First-principles data

DFT (LDA) gives the (0001) face of hexagonal trititanium aluminide (P6_3/mmc) (9.2 Å film) a vacuum work function of 4.46 eV.